Simulation summary

## MoReS4 [P-6m2], at 4 GPa
PBE+D3(BJ) results
unit-cell edge length a: 3.095 angstrom
lattice constant c: 11.56 angstrom
density: 7.104 g/cm3
average nearest-neighbor distance: 2.387 angstrom
smallest first-neighbour distance of rhenium: 2.389 angstrom
distance from Re to its farthest first-shell neighbor: 2.389 angstrom

## In5Al2PAs6 [Imm2]
PBEsol results
unit-cell edge length a: 4.204 angstrom
lattice parameter b: 4.204 angstrom
lattice constant c: 41.52 angstrom
density: 5.018 g/cm3
average nearest-neighbor distance: 2.558 angstrom
smallest first-neighbour distance of phosphorus: 2.556 angstrom

## trigonal Rb2CuSbCl6 [P-3m1, no. 164]
PBEsol results
unit-cell edge length a: 7.173 angstrom
lattice constant c: 6.064 angstrom
density: 3.496 g/cm3
average nearest-neighbor distance: 2.756 angstrom

## 4H-SiC, (0001) plane strained biaxially by +0.75%
PBE results
unit-cell edge length a: 3.117 angstrom
lattice constant c: 10.11 angstrom
density: 3.129 g/cm3
average nearest-neighbor distance: 1.903 angstrom
smallest first-neighbour distance of carbon: 1.900 angstrom
distance from C to its farthest first-shell neighbor: 1.907 angstrom
experimental value: unstrained SiC (4H, P63mc): a = 3.07 Å (300 K), density = 3.16 g/cm³